DFT results

crystal  system  theory  remark  result
H at the Σ11 (332)[1-10] symmetric tilt grain boundary in bcc Mo  interstitial, 1.07 solute atoms per nm²  PBEsol + Landauer transport  the same calculation in r2SCAN missed its lab check on pure metals' clean boundaries; may not be converged  RA_doped − RA_clean -0.001 fΩ m²; specific resistance (resistance × area) 0.885 fΩ m²; average reflection probability R 52.5 %; ballistic Landauer conductance per unit area 0.5928 ×10¹⁵ S/m²
C at the asymmetric 22° grain boundary (10 -9 -1 7)/(5 -11 6 7) in hcp Ru  lowest arrangement found, 3.37 solute atoms per nm²  r²SCAN + Landauer transport  this method missed its lab check on pure metals' clean boundaries  RA_doped − RA_clean -0.011 fΩ m²; specific resistance (resistance × area) 0.651 fΩ m²; 1 − T̄ for electrons incident from the (10 -9 -1 7) grain (T̄ = mean transmission probability) 50.3 %; 1 − T̄ for electrons incident from the (5 -11 6 7) grain (T̄ = mean transmission probability) 51.4 %; ballistic Landauer conductance per unit area 0.7812 ×10¹⁵ S/m²
interstitial O at an asymmetric Σ75 (3 -4 0)/(2 -11 10) GB in fcc Cu, 52.2°  site ranked 31 of 96 from the most stable by a learned potential, 1.04 solute atoms per nm²  PBEsol + Landauer transport  the same calculation in r2SCAN missed its lab check on pure metals' clean boundaries  RA_doped − RA_clean 0.104 fΩ m²; specific resistance (resistance × area) 0.299 fΩ m²; average reflection probability R 25.9 %; ballistic Landauer conductance per unit area 0.8665 ×10¹⁵ S/m²